Compound	Symmetry	Case	Method	Defect formation energy [eV]
ordered In0.75Al1.25O3	Ia-3d, no. 230	neutral missing O atom, O-rich regime	HSE06	5.6
Sc2CoO4	Fd-3m, no. 227	neutral missing O atom, O-rich regime	r2SCAN+U	6.8
ErGeSe3	R-3	neutral Se vacancy, Se-rich	HSE06+D3	2.6
YScN2	R-3m	neutral Sc vacancy, Sc-rich	r2SCAN	9.2
2H-WS2	P63/mmc	neutral W vacancy, W-rich	r2SCAN+rVV10	6.7
RhAsSe	Pna2_1, no. 33	neutral missing As atom, As-rich regime	r2SCAN+rVV10	3.4
Sn2NaK3Se	Fd-3m, no. 227	neutral missing Se atom, Se-rich regime	r2SCAN+rVV10	3.8
PbZn2Si6As8	P4_332, no. 212	neutral missing Zn atom, Zn-rich regime	r2SCAN	1.7
Cu2WTe4	I-43m	neutral Cu vacancy, Cu-rich	r2SCAN	1.1
BaCd4Al12Se9S12	Cmm2	neutral Cd vacancy, Cd-rich	r2SCAN+rVV10	0.8
W3Al2Li2TeO16	P1, no. 1	neutral missing O atom, O-rich regime	r2SCAN	1.9
V3Sr4O10	I4/mmm, no. 139	neutral missing O atom, O-rich regime	r2SCAN	4.2
InRhZr4	P4/mmm, no. 123	neutral missing In atom, In-rich regime	r2SCAN	4.1
scheelite-type MoSrO4	I4_1/a, no. 88	neutral missing O atom, O-rich regime	r2SCAN	5.4
Ir6Sr4O19	I23, no. 197	neutral missing O atom, O-rich regime	r2SCAN	1.1
GaInAg2Te2Se2	C2, no. 5	neutral missing Ag atom, Ag-rich regime	r2SCAN+rVV10	0.5
Al2MnO4 spinel	Fd-3m, no. 227	neutral missing O atom, O-rich regime	r2SCAN+U	6.6
tetragonal MoBaO4	-	neutral missing O atom, O-rich regime	r2SCANh	5.2
ZnK2H4	Pnma, no. 62	neutral missing Zn atom, Zn-rich regime	r2SCAN	1.9
PaCa2N3	C2/c, no. 15	neutral missing N atom, N-rich regime	r2SCAN	4.2
Au2TbLa2As4	C2/m, no. 12	neutral missing Tb atom, Tb-rich regime	LDA	6.2
Al31AgO48	R3, no. 146	neutral missing O atom, O-rich regime	r2SCAN	2.1
SnCa2O4	Pbam, no. 55	neutral missing O atom, O-rich regime	r2SCAN	4.9
Fe2Pt5	C2/c	neutral Fe vacancy, Fe-rich	r2SCAN	1.8